Simulation summary

Crystal, Space group, Theory, Vzz at the Ba nucleus [×10²¹ V/m²], Asymmetry parameter η of the Ba EFG tensor, Unsigned quadrupole coupling constant (QCC) of Ba [MHz], Maximum barium nuclear quadrupole resonance (NQR) frequency [MHz], Vzz at the Cu nucleus [×10²¹ V/m²], Asymmetry parameter η of the Cu EFG tensor
BaCu2Se2, Fddd, r²SCAN, 4.99, 0.42, 28.5, 14.7, 2.03, 0.10